Calculated properties

hcp copper, neutral interstitial N atom (N_{i}), 36-atom simulation cell, +2% equibiaxial strain parallel to (0001) by GGA-PBEsol => greatest distance moved by any host atom 0.117 angstrom
ZnZrI6 (R3), neutral I interstitial, 32-atom cell by PBE+D3(BJ) => greatest distance moved by any host atom 1.293 angstrom
YGaAl2N4 (No. 156), neutral N vacancy (V_{N}) (next to 1 Al), 32-atom supercell by GGA-PBE => greatest distance moved by any host atom 0.095 angstrom
SrNi2As2 (No. 139), neutral interstitial As (As_{i}), +1.2% biaxial strain in the (001) plane of the ordered structure, 25-atom supercell by GGA-PBE => greatest distance moved by any host atom 1.129 angstrom
1T-TiS2 (P-3m1), neutral Ti interstitial, 27-atom cell by r2SCAN+D3(BJ) => greatest distance moved by any host atom 0.083 angstrom
MgSiO3 (C2/m), neutral F interstitial, 30-atom cell by GGA-PBEsol => greatest distance moved by any host atom 0.625 angstrom
LiBaF3 (Pm-3m), neutral Li interstitial, 40-atom cell by r²SCAN => greatest distance moved by any host atom 0.580 angstrom
Ge3Si3N8 (No. 44), neutral interstitial O atom (O_{i}), 28-atom supercell by GGA-PBEsol => greatest distance moved by any host atom 0.495 angstrom
AgFeGa4Se8 (C2), neutral Fe interstitial, 28-atom cell by GGA-PBE => greatest distance moved by any host atom 0.203 angstrom
Ge3Si5 (Pm), neutral Si interstitial, 32-atom cell by GGA-PBEsol => greatest distance moved by any host atom 0.198 angstrom
Ge2Si5 (No. 44), neutral interstitial Si (Si_{i}), 28-atom supercell by GGA-PBEsol => greatest distance moved by any host atom 1.524 angstrom
Ge2SiN4 (No. 9), neutral interstitial Ge (Ge_{i}), 28-atom supercell by GGA-PBEsol => greatest distance moved by any host atom 1.123 angstrom